Crystal	System	Functional	Nearest-neighbor Bi-Zn distance (charge state +3) [Å]	Bi displacement from the ideal lattice site, charge state +3 [Å]	Nearest-neighbor Bi-Zn distance (charge state +1) [Å]	Bi displacement from the ideal lattice site, charge state +1 [Å]	Nearest-neighbor Bi-Zn distance (charge state 0) [Å]	Bi displacement from the ideal lattice site, charge state 0 [Å]
ZnSe	Bi-on-Se substitution	DD-RSH-CAM	2.75	1.14	2.67	0.07	2.60	0.06